r²SCAN+rVV10//rev-vdW-DF2 predicts that SiH$_{3}$Cl adsorbed on the Mo(321) surface (remark: the same calculation in rev-vdW-DF2 missed its lab check on binding energies; some starts fell apart, so it may be short-lived) has a ΔG$_{ads}$ (harmonic approximation, 200 °C, 10 Pa) of -1.41 eV, a ΔG$_{ads}$ (harmonic approximation, 300 °C, 10 Pa) of -1.16 eV and a ΔG$_{ads}$ (harmonic approximation, 400 °C, 10 Pa) of -0.92 eV.

optB88-vdW//rev-vdW-DF2 gives SiI$_{4}$ on the Si-terminated C49-TiSi$_{2}$(021) surface (a < c < b) (remark: the same calculation in rev-vdW-DF2 missed its lab check on binding energies; some starts fell apart, so it may be short-lived) a ΔG$_{ads}$ (harmonic approximation, 200 °C, 10 Pa) of 0.56 eV, a ΔG$_{ads}$ (harmonic approximation, 300 °C, 10 Pa) of 0.83 eV and a ΔG$_{ads}$ (harmonic approximation, 400 °C, 10 Pa) of 1.08 eV.

rev-vdW-DF2 predicts that SiCl$_{2}$* on Co/Si-terminated CoSi$_{2}$(110) (remark: this method missed its lab check on binding energies) has a ΔG$_{ads}$ (harmonic approximation, 200 °C, 10 Pa) of -0.88 eV, a ΔG$_{ads}$ (harmonic approximation, 300 °C, 10 Pa) of -0.62 eV and a ΔG$_{ads}$ (harmonic approximation, 400 °C, 10 Pa) of -0.37 eV.

RPBE//rev-vdW-DF2 predicts that Ir(CH2CHCHCH2)Cp adsorbed on Ir(211) (remark: the same calculation in rev-vdW-DF2 missed its lab check on binding energies) has a ΔG$_{ads}$ (harmonic approximation, 200 °C, 10 Pa) of -0.42 eV, a ΔG$_{ads}$ (harmonic approximation, 300 °C, 10 Pa) of -0.12 eV and a ΔG$_{ads}$ (harmonic approximation, 400 °C, 10 Pa) of 0.19 eV.

rev-vdW-DF2 gives CH$_{3}$F on the Si-terminated (111) surface of NiSi$_{2}$ (remark: this method missed its lab check on binding energies) a ΔG$_{ads}$ (harmonic approximation, 200 °C, 10 Pa) of 0.78 eV, a ΔG$_{ads}$ (harmonic approximation, 300 °C, 10 Pa) of 0.96 eV and a ΔG$_{ads}$ (harmonic approximation, 400 °C, 10 Pa) of 1.14 eV.

r²SCAN+rVV10//rev-vdW-DF2 predicts that CH$_{2}$CCH$_{2}$ adsorbed on the (110) facet of tetragonal-phase MoSi$_{2}$ terminated by molybdenum and silicon (remark: the same calculation in rev-vdW-DF2 missed its lab check on binding energies) has a ΔG$_{ads}$ (harmonic approximation, 200 °C, 10 Pa) of -1.28 eV, a ΔG$_{ads}$ (harmonic approximation, 300 °C, 10 Pa) of -1.00 eV and a ΔG$_{ads}$ (harmonic approximation, 400 °C, 10 Pa) of -0.72 eV.

rev-vdW-DF2 gives CH$_{3}$CHCH$_{2}$ on the Al-terminated (100) surface of RuAl (remark: this method missed its lab check on binding energies) a ΔG$_{ads}$ (harmonic approximation, 200 °C, 10 Pa) of 0.39 eV, a ΔG$_{ads}$ (harmonic approximation, 300 °C, 10 Pa) of 0.65 eV and a ΔG$_{ads}$ (harmonic approximation, 400 °C, 10 Pa) of 0.91 eV.

optB88-vdW//rev-vdW-DF2 gives CH$_{3}$NH$_{2}$* on NiSi(010) (Ni/Si termination, cell with b < a < c) (remark: the same calculation in rev-vdW-DF2 missed its lab check on binding energies) a ΔG$_{ads}$ (harmonic approximation, 200 °C, 10 Pa) of -0.13 eV, a ΔG$_{ads}$ (harmonic approximation, 300 °C, 10 Pa) of 0.12 eV and a ΔG$_{ads}$ (harmonic approximation, 400 °C, 10 Pa) of 0.37 eV.

optB88-vdW//rev-vdW-DF2 gives Al(C$_{2}$H$_{5}$)Cl$_{2}$ on the Al-terminated (110) surface of Al$_{3}$Ta (remark: the same calculation in rev-vdW-DF2 missed its lab check on binding energies) a ΔG$_{ads}$ (harmonic approximation, 200 °C, 10 Pa) of -0.70 eV, a ΔG$_{ads}$ (harmonic approximation, 300 °C, 10 Pa) of -0.42 eV and a ΔG$_{ads}$ (harmonic approximation, 400 °C, 10 Pa) of -0.15 eV.

r²SCAN+rVV10//rev-vdW-DF2 predicts that MoF$_{3}$ on the Si-terminated (110) surface of Mo$_{3}$Si (remark: the same calculation in rev-vdW-DF2 missed its lab check on binding energies) has a ΔG$_{ads}$ (harmonic approximation, 200 °C, 10 Pa) of -2.22 eV, a ΔG$_{ads}$ (harmonic approximation, 300 °C, 10 Pa) of -1.94 eV and a ΔG$_{ads}$ (harmonic approximation, 400 °C, 10 Pa) of -1.66 eV.

optB88-vdW//rev-vdW-DF2 gives AlH$_{2}$(CH$_{2}$CHCH$_{2}$)* on Al/Co-terminated CoAl(110) (remark: the same calculation in rev-vdW-DF2 missed its lab check on binding energies; some starts fell apart, so it may be short-lived) a ΔG$_{ads}$ (harmonic approximation, 200 °C, 10 Pa) of -2.19 eV, a ΔG$_{ads}$ (harmonic approximation, 300 °C, 10 Pa) of -1.94 eV and a ΔG$_{ads}$ (harmonic approximation, 400 °C, 10 Pa) of -1.70 eV.

r²SCAN+rVV10//rev-vdW-DF2 predicts that SiF3N(CH3)2 adsorbed on Ni-terminated δ-Ni2Si(100) (axes b < a < c) (remark: the same calculation in rev-vdW-DF2 missed its lab check on binding energies) has a ΔG$_{ads}$ (harmonic approximation, 200 °C, 10 Pa) of 0.05 eV, a ΔG$_{ads}$ (harmonic approximation, 300 °C, 10 Pa) of 0.34 eV and a ΔG$_{ads}$ (harmonic approximation, 400 °C, 10 Pa) of 0.61 eV.

rev-vdW-DF2 predicts that CH$_{3}$C(CH$_{2}$)CH$_{3}$ adsorbed on the Cu(111) surface (remark: this method missed its lab check on binding energies) has a ΔG$_{ads}$ (harmonic approximation, 200 °C, 10 Pa) of 0.65 eV, a ΔG$_{ads}$ (harmonic approximation, 300 °C, 10 Pa) of 0.88 eV and a ΔG$_{ads}$ (harmonic approximation, 400 °C, 10 Pa) of 1.10 eV.

RPBE//rev-vdW-DF2 gives NbI4 adsorbed on Si-terminated NbSi2(10-12) (remark: the same calculation in rev-vdW-DF2 missed its lab check on binding energies; the surface itself rearranges) a ΔG$_{ads}$ (harmonic approximation, 200 °C, 10 Pa) of -0.60 eV, a ΔG$_{ads}$ (harmonic approximation, 300 °C, 10 Pa) of -0.30 eV and a ΔG$_{ads}$ (harmonic approximation, 400 °C, 10 Pa) of -0.01 eV.

optB88-vdW//rev-vdW-DF2 gives W(C$_{6}$H$_{6}$)$_{2}$* on Si-terminated t-WSi$_{2}$(112) (remark: the same calculation in rev-vdW-DF2 missed its lab check on binding energies) a ΔG$_{ads}$ (harmonic approximation, 200 °C, 10 Pa) of 0.02 eV, a ΔG$_{ads}$ (harmonic approximation, 300 °C, 10 Pa) of 0.28 eV and a ΔG$_{ads}$ (harmonic approximation, 400 °C, 10 Pa) of 0.55 eV.

rev-vdW-DF2 predicts that Ru(PhEt)(chd) adsorbed on Ru(0001) (PhEt: ethylbenzene, chd: 1,3-cyclohexadiene) (remark: this method missed its lab check on binding energies) has a ΔG$_{ads}$ (harmonic approximation, 200 °C, 10 Pa) of -0.60 eV, a ΔG$_{ads}$ (harmonic approximation, 300 °C, 10 Pa) of -0.31 eV and a ΔG$_{ads}$ (harmonic approximation, 400 °C, 10 Pa) of -0.03 eV.

r²SCAN+rVV10//rev-vdW-DF2 gives Al(CH$_{3}$)$_{3}$* on Al/Rh-terminated RhAl(110) (remark: the same calculation in rev-vdW-DF2 missed its lab check on binding energies) a ΔG$_{ads}$ (harmonic approximation, 200 °C, 10 Pa) of -0.30 eV, a ΔG$_{ads}$ (harmonic approximation, 300 °C, 10 Pa) of -0.03 eV and a ΔG$_{ads}$ (harmonic approximation, 400 °C, 10 Pa) of 0.24 eV.

r²SCAN+rVV10//rev-vdW-DF2 gives Ni(CH$_{2}$CHCH$_{2}$)$_{2}$* on Al/Ni-terminated NiAl(110) (remark: the same calculation in rev-vdW-DF2 missed its lab check on binding energies) a ΔG$_{ads}$ (harmonic approximation, 200 °C, 10 Pa) of 0.24 eV, a ΔG$_{ads}$ (harmonic approximation, 300 °C, 10 Pa) of 0.52 eV and a ΔG$_{ads}$ (harmonic approximation, 400 °C, 10 Pa) of 0.79 eV.

r²SCAN+rVV10//rev-vdW-DF2 predicts that WO$_{2}$F$_{2}$ adsorbed on the W(110) surface (remark: the same calculation in rev-vdW-DF2 missed its lab check on binding energies) has a ΔG$_{ads}$ (harmonic approximation, 200 °C, 10 Pa) of -2.97 eV, a ΔG$_{ads}$ (harmonic approximation, 300 °C, 10 Pa) of -2.69 eV and a ΔG$_{ads}$ (harmonic approximation, 400 °C, 10 Pa) of -2.41 eV.

r²SCAN+rVV10//rev-vdW-DF2 predicts that Al(EtCp)Cl2 adsorbed on Al/Ir-terminated IrAl(110) (remark: the same calculation in rev-vdW-DF2 missed its lab check on binding energies) has a ΔG$_{ads}$ (harmonic approximation, 200 °C, 10 Pa) of -2.11 eV, a ΔG$_{ads}$ (harmonic approximation, 300 °C, 10 Pa) of -1.79 eV and a ΔG$_{ads}$ (harmonic approximation, 400 °C, 10 Pa) of -1.48 eV.

optB88-vdW//rev-vdW-DF2 predicts that CH2CO adsorbed on Pt(111) (remark: the same calculation in rev-vdW-DF2 missed its lab check on binding energies) has a ΔG$_{ads}$ (harmonic approximation, 200 °C, 10 Pa) of -0.50 eV, a ΔG$_{ads}$ (harmonic approximation, 300 °C, 10 Pa) of -0.24 eV and a ΔG$_{ads}$ (harmonic approximation, 400 °C, 10 Pa) of 0.02 eV.

optB88-vdW//rev-vdW-DF2 predicts that SiH$_{4}$ on (010)-oriented ScSi with a mixed Sc/Si terminating layer (crystal axes chosen so that c < a < b) (remark: the same calculation in rev-vdW-DF2 missed its lab check on binding energies) has a ΔG$_{ads}$ (harmonic approximation, 200 °C, 10 Pa) of -0.04 eV, a ΔG$_{ads}$ (harmonic approximation, 300 °C, 10 Pa) of 0.19 eV and a ΔG$_{ads}$ (harmonic approximation, 400 °C, 10 Pa) of 0.41 eV.

r²SCAN+rVV10//rev-vdW-DF2 gives AlH(CH3)Cl adsorbed on Al-terminated γ-TiAl(110) (remark: the same calculation in rev-vdW-DF2 missed its lab check on binding energies; the slab's lower magnetic state isn't used) a ΔG$_{ads}$ (harmonic approximation, 200 °C, 10 Pa) of -0.65 eV, a ΔG$_{ads}$ (harmonic approximation, 300 °C, 10 Pa) of -0.38 eV and a ΔG$_{ads}$ (harmonic approximation, 400 °C, 10 Pa) of -0.11 eV.

rev-vdW-DF2 gives the (CH3)2NNH2 adsorbate on the mixed molybdenum/nitrogen termination of beta-Mo2N(001) (remark: this method missed its lab check on binding energies) a ΔG$_{ads}$ (harmonic approximation, 200 °C, 10 Pa) of -0.45 eV, a ΔG$_{ads}$ (harmonic approximation, 300 °C, 10 Pa) of -0.17 eV and a ΔG$_{ads}$ (harmonic approximation, 400 °C, 10 Pa) of 0.10 eV.

rev-vdW-DF2 predicts that Al(C$_{2}$H$_{5}$)I$_{2}$ on the Al-terminated (110) surface of Al$_{3}$Ti (remark: this method missed its lab check on binding energies) has a ΔG$_{ads}$ (harmonic approximation, 200 °C, 10 Pa) of -0.67 eV, a ΔG$_{ads}$ (harmonic approximation, 300 °C, 10 Pa) of -0.38 eV and a ΔG$_{ads}$ (harmonic approximation, 400 °C, 10 Pa) of -0.10 eV.

RPBE//rev-vdW-DF2 predicts that CHCOH adsorbed on the Co(0001) surface (remark: the same calculation in rev-vdW-DF2 missed its lab check on binding energies) has a ΔG$_{ads}$ (harmonic approximation, 200 °C, 10 Pa) of -0.99 eV, a ΔG$_{ads}$ (harmonic approximation, 300 °C, 10 Pa) of -0.72 eV and a ΔG$_{ads}$ (harmonic approximation, 400 °C, 10 Pa) of -0.44 eV.

optB88-vdW//rev-vdW-DF2 gives CH$_{3}$NCH$_{2}$ adsorbed on the Ni(111) surface (remark: the same calculation in rev-vdW-DF2 missed its lab check on binding energies) a ΔG$_{ads}$ (harmonic approximation, 200 °C, 10 Pa) of 0.01 eV, a ΔG$_{ads}$ (harmonic approximation, 300 °C, 10 Pa) of 0.28 eV and a ΔG$_{ads}$ (harmonic approximation, 400 °C, 10 Pa) of 0.54 eV.

r²SCAN+rVV10//rev-vdW-DF2 predicts that Al(CH$_{3}$)$_{2}$Cl* on Al/Sc-terminated Al$_{3}$Sc(111) (remark: the same calculation in rev-vdW-DF2 missed its lab check on binding energies; some starts fell apart, so it may be short-lived) has a ΔG$_{ads}$ (harmonic approximation, 200 °C, 10 Pa) of -0.17 eV, a ΔG$_{ads}$ (harmonic approximation, 300 °C, 10 Pa) of 0.09 eV and a ΔG$_{ads}$ (harmonic approximation, 400 °C, 10 Pa) of 0.35 eV.